Simulation summary

- KMn4F12 (R-3), start: r²SCAN: G₀W₀@r²SCAN r2SCAN+G0W0 band gap 1.48 eV, CBM exchange splitting ΔEex (G₀W₀/r²SCAN) 2.20 eV, quasiparticle spin splitting of the VB edge in r²SCAN-based G_0W_0 3.99 eV